Crystal  Symmetry  Case  Theory  Remark  Result
KTlCl2  R3m  (11-20) surface, 10.8 Å film  DFT-LDA  doubtful: it includes the strain energy of another functional's geometry  surface energy σ 0.22 J/m^2
rhombohedral InSb2Te4  R-3m  -  DFT-LDA  -  volume 30.6 Å³ per atom